Simulation summary

With DFT-PBEsol, we obtain for a neutral Alᵢ center in AlGa₅Sc₂ (space group Pbam) (calculated in a cell of 32 atoms) a density of states N(E) averaged over approximately EF ± 0.4 eV of 0.403 states/eV per atom.
With DFT-HSE06, we obtain for a (110)-cut slab of Al₄CoIr₅ (slab thickness of about 8 Å) a calculated energy gap of 0.00 eV.
With PET-OMAD-S (machine-learned potential), we obtain for Sc3Se2S2 (space group C2/m) a bulk modulus B0 of 63 GPa.
With DFT-PBEsol, we obtain for the (101̄1) surface of Cu₂Ni (space group P3̄m1) (10.2 Å thick film) a workfunction of 5.11 eV.
Calculations on a freestanding sheet of PbAgI₃ (space group Cmc2₁) (layer count 1) with r2SCAN+D3(BJ) yield a CBM depth below vacuum of 3.64 eV.
Calculations on the (112̄0) surface of Zn₄SSe₃ (space group P3m1) (3.9 Å thick film) with DFT-r2SCAN yield an IP of 6.33 eV.
Calculations on the (11-20) surface of Nb4InC2P (space group P-6m2) (4.8 Å film) with r2SCAN+SOC (remark: doubtful: it includes the strain energy of another functional's geometry) yield a surface energy per unit area of 2.33 J/m².
With DFT-r2SCAN, we obtain for a Ba(La) center in AlY₂LaC (space group P2/m) (1/6 substitution) a density of states N(E) averaged over approximately EF ± 0.4 eV of 0.543 states/eV per atom.
With DFT (LDA), we obtain for a neutral Oᵢ center in KTe₃O₆F (space group R3̄) (calculated in a cell of 44 atoms) a calculated maximum bandgap in the neighbourhood of the Fermi energy of 2.284 eV and a calculated ε(lowest unoccupied) − ε(highest occupied) of 2.284 eV.
With DFT-HSE06, we obtain for an Ag(Zn) center in Zn₂Au₂Ba₃P₄ (space group P3̄m1) (1/8 substitution) a ΔE_sub of 0.49 eV.
With DFT-HSE06, we obtain for the (010) surface of Zn₃BeSeTe₃ (space group Cm) (6.2 Å thick film) a calculated energy gap of 2.74 eV.
With r2SCAN+rVV10, we obtain for a neutral Ti(Al) center (site 2 of 3) in Al₃Rh₄Ti (space group P4/mmm) (relative to the pure elements, supercell of 32 atoms) an energy of formation of 1.05 eV.